Simulation summary

* C4MoTiZr2 [R3m], Va_Zr^{0} (site 2 of 2), periodic cell with 32 atoms: DFT-PBEsol mean density of states in a window of roughly ±0.4 eV centred on EF 0.356 states/eV per atom
* F6LiOs [R-3], (10-10) face, film 4.6 angstroms in thickness: WC electron affinity (EA) 6.7 eV